{"compound": "filled skutterudite ThPt4Ge12", "method": "r2SCAN meta-GGA", "average atomic basin volume of thorium from Bader analysis [Å^3]": 23.6, "average atomic basin volume of platinum from Bader analysis [Å^3]": 21.7, "average atomic basin volume of germanium from Bader analysis [Å^3]": 17.5}
{"compound": "erbium tin germanide ErSnGe", "space_group": "Cmcm", "method": "r2SCAN meta-GGA", "ε2 at 3 eV excluding the intraband (Drude) term": 17, "ε2 at 5 eV excluding the intraband (Drude) term": 9.3}